Calculated properties

Calculations on BGaP₂ (space group P-4m2) ((001)-plane biaxial strain: -1.5%) with B3PW91 yield a calculated lowest direct band-gap energy E_dir of 1.941 eV.

Calculations on marcasite-type FeSe₂ ((100)-plane biaxial strain: +2.4%) with DFT (LDA) yield a calculated lowest direct band-gap energy E_dir of 0.829 eV.